DFT results

r2SCAN+rVV10 gives a shorted capacitor of wurtzite Zn0.67Mg0.33O (0001) between Pd(111) electrodes (8 cation planes thick, ordered alloy with zigzag chains of the rarer cation, fcc Pd strained to fit the film, abrupt single-domain model, planes counted from the interface that the polarization points away from) (remark: not checked against measurements) an out-of-plane polar displacement of cations relative to anions in cation layer 1 of 0.56 Å, an out-of-plane polar displacement of cations relative to anions in cation layer 2 of 0.61 Å, an out-of-plane polar displacement of cations relative to anions in cation layer 3 of 0.61 Å, an out-of-plane polar displacement of cations relative to anions in cation layer 4 of 0.61 Å, an out-of-plane polar displacement of cations relative to anions in cation layer 5 of 0.61 Å and an out-of-plane polar displacement of cations relative to anions in cation layer 6 of 0.61 Å.